Simulation summary

When Li2(NH3)CN2 [P1, no. 1] is calculated with r2SCAN+rVV10, the density is 1.24 g/cm³, the energy above competing phases is 43 meV/atom and the cohesive energy is 4.15 eV/atom.
When TiIn2OF4 [Pnma, no. 62] is calculated with r2SCAN+rVV10, the density is 4.79 g/cm³, the energy above competing phases is 41 meV/atom and the cohesive energy is 4.78 eV/atom.
When BaH5SB [Cm, no. 8] is calculated with r2SCAN, the density is 2.61 g/cm³, the energy above competing phases is 35 meV/atom and the cohesive energy is 3.50 eV/atom.
When BiHgCs [Cmcm, no. 63] is calculated with r2SCAN+rVV10, the density is 6.66 g/cm³, the energy above competing phases is 86 meV/atom and the cohesive energy is 1.68 eV/atom.
When Li3PO2S2 [P2_1, no. 4] is calculated with r2SCAN+rVV10, the density is 2.18 g/cm³, the energy above competing phases is 33 meV/atom and the cohesive energy is 4.35 eV/atom.
As measured, HBO2 (phase not stated) has a density of 2.486 g/cm³. We ran r2SCAN on HBO2 [R3, no. 146] and found that its density is 2.46 g/cm³, its energy above competing phases is 32 meV/atom and its cohesive energy is 5.53 eV/atom.
When LiGeAsTe3 [P3m1, no. 156] is calculated with r2SCAN+rVV10, the density is 5.78 g/cm³, the energy above competing phases is 51 meV/atom and the cohesive energy is 2.98 eV/atom.
In the lab, MnB (orthorhombic, Pnma) shows a density of 6.45 g/cm³ (298 K). When CrB-type MnB is calculated with r2SCAN, the density is 6.54 g/cm³, the energy above competing phases is 11 meV/atom, the cohesive energy is 5.17 eV/atom and the states at Fermi level is 0.31 per eV per atom.
We ran r2SCAN+rVV10 on SnCa3Se4 [Pm-3m, no. 221] and found that its density is 4.41 g/cm³, its energy above competing phases is 14 meV/atom and its cohesive energy is 4.47 eV/atom.
In the lab, Nb (Im-3m) shows a density of 8.57 g/cm³ (cubic, 298 K) and a cohesive energy of 721.3 kJ/mol, or 7.476 eV per atom (bcc, heat of sublimation). We ran r2SCAN on bcc Nb and found that its density is 8.57 g/cm³, its energy above competing phases is 0 meV/atom, its cohesive energy is 6.43 eV/atom and its states at Fermi level is 1.42 per eV per atom.
When double perovskite TaAlSr2O6 [Fm-3m, no. 225] is calculated with r2SCAN+rVV10, the density is 6.79 g/cm³, the energy above competing phases is -71 meV/atom and the cohesive energy is 6.75 eV/atom.
We ran r2SCAN+rVV10 on Pd2RbAs2 [Cmcm, no. 63] and found that its density is 6.12 g/cm³, its energy above competing phases is -12 meV/atom, its cohesive energy is 3.68 eV/atom and its states at Fermi level is 0.27 per eV per atom.
We ran r2SCAN+rVV10 on I-WCu2S4 and found that its density is 4.96 g/cm³, its energy above competing phases is 39 meV/atom and its cohesive energy is 4.66 eV/atom.
We ran r2SCAN on HgNaSe [C2/m, no. 12] and found that its density is 5.85 g/cm³ and its cohesive energy is 2.07 eV/atom.
When Bi3YO6 [Pmn2_1, no. 31] is calculated with r2SCAN, the density is 8.03 g/cm³, the energy above competing phases is 78 meV/atom and the cohesive energy is 4.67 eV/atom.
When AsCl5 [Pmmn, no. 59] is calculated with rev-vdW-DF2, the density is 2.50 g/cm³ and the energy above competing phases is 57 meV/atom.
We ran r2SCAN on RhLaGe2 [Cmcm, no. 63] and found that its density is 7.77 g/cm³, its energy above competing phases is -13 meV/atom, its cohesive energy is 5.21 eV/atom and its states at Fermi level is 0.44 per eV per atom.
When PtTlNaS2 [Cmc2_1, no. 36] is calculated with PBE, the density is 6.94 g/cm³, the energy above competing phases is 29 meV/atom and the cohesive energy is 3.56 eV/atom.
When ZnIn2Te4 (I-4) is measured, the density is 5.83 g/cm³ (defect chalcopyrite). We ran r2SCAN+rVV10 on ZnIn2Te4 [I-4] and found that its density is 5.72 g/cm³, its energy above competing phases is -25 meV/atom and its cohesive energy is 2.90 eV/atom.
When Al4RuNi3 [Im-3m, no. 229] is calculated with r2SCAN, the density is 6.57 g/cm³, the energy above competing phases is 19 meV/atom, the cohesive energy is 5.04 eV/atom and the states at Fermi level is 0.45 per eV per atom.
When delafossite InCuO2 [R-3m, no. 166] is calculated with r2SCAN, the density is 6.39 g/cm³, the energy above competing phases is 21 meV/atom and the cohesive energy is 4.32 eV/atom.
When Sn2SiF8 [C2, no. 5] is calculated with r2SCAN+rVV10, the density is 4.63 g/cm³, the energy above competing phases is -10 meV/atom and the cohesive energy is 4.60 eV/atom.
When Au2HgI4 [C222, no. 21] is calculated with r2SCAN+rVV10, the density is 7.33 g/cm³, the energy above competing phases is 8 meV/atom and the cohesive energy is 2.18 eV/atom.
When RhNiLiGe [F-43m, no. 216] is calculated with r2SCAN, the density is 8.42 g/cm³, the energy above competing phases is 20 meV/atom, the cohesive energy is 4.37 eV/atom and the states at Fermi level is 0.41 per eV per atom.
When CuPN2 [I-42d] is calculated with r2SCAN+rVV10, the density is 5.36 g/cm³, the energy above competing phases is -14 meV/atom and the cohesive energy is 4.64 eV/atom.
When MgGeF6 [R-3, no. 148] is calculated with r2SCAN, the density is 3.69 g/cm³, the energy above competing phases is -120 meV/atom and the cohesive energy is 4.50 eV/atom.
When TiK2OF4 [Pnma, no. 62] is calculated with r2SCAN+rVV10, the density is 3.14 g/cm³ and the cohesive energy is 5.08 eV/atom.
When Th2PaPd5 [Amm2] is calculated with r2SCAN, the density is 11.93 g/cm³, the cohesive energy is 5.62 eV/atom and the states at Fermi level is 0.773 per eV per atom.
When SrSiO4H2 [Fdd2, no. 43] is calculated with r2SCAN, the density is 3.48 g/cm³, the energy above competing phases is 6 meV/atom and the cohesive energy is 5.25 eV/atom.
When Na2Sr2N [P-3m1] is calculated with r2SCAN+rVV10, the density is 2.36 g/cm³, the energy above competing phases is 11 meV/atom, the cohesive energy is 2.61 eV/atom and the states at Fermi level is 0.37 per eV per atom.
We ran r2SCAN+rVV10 on Ti2LiN3 [Cmcm, no. 63] and found that its density is 3.63 g/cm³ and its cohesive energy is 5.92 eV/atom.
We ran r2SCAN on CsRbCoH5 [P21/m] and found that its density is 3.42 g/cm³, its energy above competing phases is 44 meV/atom and its cohesive energy is 2.43 eV/atom.